First-principles data

Q: What does SCAN+rVV10 give for triclinic HfZr2TiMo2O12 (P1, triclinic)?
A: The largest atomic spin magnetic moment is 1.677 Bohr magnetons.

Q: What does DFT-PBEsol give for a (110) film of CsSnS3 (about 7 Å thick, with Te for the outermost S)?
A: The CBM depth below vacuum is 3.38 eV.

Task: estimate the rVV10 result for an isolated sheet of orthorhombic WOF3 (Cmcm, orthorhombic) (2L).
Answer: near-Fermi-level density of states (DOS, window half-width ≈ 0.2 eV) 0.865 states/eV per atom

Task: estimate the DFT-PBEsol result for substitutional In on the Hg site in monoclinic Cd3Hg2S3Se2 (C2, monoclinic) (1 in every 6 substituted).
Answer: ΔE_sub -0.33 eV

Task: estimate the DFT-HSE06 result for substitutional Sb on the S site (6-fold site) in tetragonal Mg6ZrS8 (I4/mmm, tetragonal) (1 in every 16 substituted) (remark: doubtful).
Answer: total magnetic moment per cell 1 Bohr magnetons

Task: estimate the DFT-r2SCAN result for a neutral Zn-on-Rh antisite (6-fold site) in tetragonal SrRh2Zn2 (I4/mmm, tetragonal) (30-atom host supercell, chemical potentials taken from the elemental phases).
Answer: defect formation energy 0.02 eV

Q: What does DFT-HSE06 give for the (10-10) hexagonal Sc3NiGa3Ge2 surface (P-62m, hexagonal) (film thickness 17.2 Å)?
A: The E_vac − EF is 3.46 eV.

Q: What does DFT (LDA) give for monoclinic ordered Si0.25Ge0.75S (Cm, monoclinic)?
A: The near-Fermi-level density of states (DOS, window half-width ≈ 0.4 eV) is 0.064 states/eV per atom.

Q: What does r²SCAN+D3(BJ) give for substitutional Bi on the Sn site (site 2 of 2) in trigonal HfNbSn2S8 (P3m1, trigonal) (1 in every 6 substituted)?
A: The ΔE_sub is 1.56 eV.

Task: estimate the DFT-r2SCAN result for Ag substituting for Ta in KTaO3 (Pm-3m) (12.5% Ag) (remark: doubtful: the moment doesn't fit the electron count, so bands are partly filled on this k-mesh).
Answer: total magnetic moment per cell 0.735 Bohr magnetons and largest atomic spin magnetic moment 0.039 Bohr magnetons

Task: estimate the DFT-PBEsol result for the (11-20) WC-type ZrSe surface (P-6m2, hexagonal) (film thickness 5.3 Å).
Answer: near-Fermi-level density of states (DOS, window half-width ≈ 0.2 eV) 0.939 states/eV per atom

Q: What does DFT-HSE06 give for the (110) cubic MnNi2Zn surface (Fm-3m, cubic) (film thickness 8.0 Å)?
A: The calculated VBM–CBM gap is 0.00 eV.

Q: What does DFT-PBEsol give for hexagonal Mg3Y3RhPd2 (P-62m, hexagonal)?
A: The ΔEf is -0.64 eV/atom.

Q: What does HISS give for a neutral Ga vacancy defect in monoclinic Y2GaSnGe (P21/m, monoclinic) (30-atom supercell)?
A: The near-Fermi-level density of states (DOS, window half-width ≈ 0.4 eV) is 0.383 states/eV per atom.

Task: estimate the DFT-PBEsol result for a neutral Ga vacancy in BaPtGa (P213) (24-atom cell).
Answer: average outward movement of the atoms coordinating the defect site -0.808 Å and displacement d_max of the most displaced host atom 0.815 Å

Task: estimate the DFT-HSE06 result for the (100) surface of Na2CdSiSe4 (I-42m) (11.2 Å film).
Answer: surface formation energy 0.17 J/m^2

Q: What does PBEsol+DMFT give for substitutional F on the O site (next to 1 Nb) in monoclinic Mg3Nb2O8 (C2/m, monoclinic) (1 in every 16 substituted)?
A: The long-time d-shell moment in the paramagnet (maximum over sites) is 0.882 Bohr magnetons and the maximum equal-time d-shell moment is 1.502 Bohr magnetons.

Q: What does mTASK give for orthorhombic In3Al2As4Sb (Imm2, orthorhombic)?
A: The calculated smallest valence-to-conduction band gap at the same k-point is 1.331 eV.

Task: estimate the DFT-r2SCAN result for S substituting for F in SrPO3F (P21/c) (1 in 4).
Answer: a-axis length 6.789 Å, lattice parameter b 7.114 Å, c-axis lattice parameter 8.937 Å, ⟨dNN⟩ at the dopant site 2.062 Å and volume change per atom 5.395 %

Task: estimate the DFT-HSE06 result for rhombohedral Mg2Ga (R32, rhombohedral).
Answer: near-Fermi-level density of states (DOS, window half-width ≈ 0.2 eV) 0.311 states/eV per atom

Task: estimate the DFT-PBEsol result for rhombohedral Sr6SiGeN6 (R3, rhombohedral).
Answer: ΔEf -0.86 eV/atom

Q: What does MS0 give for an isolated sheet of trigonal VSn2Se6 (P-31m, trigonal) (layer number N = 1)?
A: The E_vac − EF is 5.84 eV.

Q: What does r²SCAN+SOC give for the (110) cubic IrRhZnSn surface (F-43m, cubic) (film thickness 8.8 Å)?
A: The near-Fermi-level density of states (DOS, window half-width ≈ 0.2 eV) is 0.545 states/eV per atom.

Q: What does DFT-HSE06 give for substitutional Zr on the Nb site (12-fold site) in tetragonal Nb5Se4 (I4/m, tetragonal) (1 in every 15 substituted)?
A: The near-Fermi-level density of states (DOS, window half-width ≈ 0.4 eV) is 0.412 states/eV per atom.